* m-hafnia, Ti$_{\mathrm{Hf}}$–S$_{\mathrm{O}}$, charge -2, spin 1, on the O site with 3 Hf at a mean 2.08 Å, about C1 symmetry, nucleus: Ti with 6 O at 2.16 to 2.31 Å and 1 S at 2.33 Å, part of the defect and with the most spin: DD-PBE0 on HSE06 geometries (remark: transition-metal guests' couplings missed their lab check; the orbital term is left out, and may be large) axial ⁴⁷Ti hyperfine coupling b (A∥ = a + 2b) -2.93 MHz
* quartz (silica) (P3$_{2}$21), Mg$_{\mathrm{Si}}$–Mg$_{\mathrm{Si}}$, charge -1, spin 1/2, about C1 symmetry, nucleus: O with 1 Si at 1.56 Å and 1 Mg at 1.88 Å, 2.49 Å from the atom with the most spin: PBEsol on HSE06 geometries isotropic ¹⁷O hyperfine coupling a -15.5 MHz, axial ¹⁷O hyperfine coupling b (A∥ = a + 2b) -10.7 MHz, quadrupole coupling eQVzz/h of ¹⁷O -2.00 MHz, net spin on the atom (in its Voronoi cell) 0.069 electrons